crystal, system, functional, remark, ¹⁷O quadrupolar coupling constant C_Q [MHz], quadrupolar asymmetry
InGaZnO4 in a low-density amorphous state at 5.24 g/cm³, "O atom (bonded to 2 In and 1 Ga; 2.94 Å from the defect) at an O vacancy (charge +2; the missing O was bonded to 2 Ga and 1 Zn; nearest metals Zn at 1.7 Å, Ga at 2.6 Å, Ga at 2.8 Å, Ga at 3.6 Å and Ga at 3.7 Å)", DFT (r2SCAN), such values missed their lab check; a learned potential made the glass; includes a lasting rearrangement of the glass, 3.37, 0.81